{"formula": "AlPdNiIn", "sg": "F-43m", "xc": "DFT (r2SCAN)", "crystal density [g/cm^3]": 8.616, "mean nearest-neighbor separation [Å]": 2.678, "cell length a [Å]": 6.185, "mean Al-site bond distance (CN = 8) [Å]": 2.678}
{"formula": "SrPbF₆ (strontium hexafluoroplumbate(IV))", "sg": "P312, no. 149", "xc": "DFT (r2SCAN)", "crystal density [g/cm^3]": 4.689, "mean nearest-neighbor separation [Å]": 2.117, "lattice constant c [Å]": 5.490, "mean Pb-site bond distance (CN = 6) [Å]": 2.073}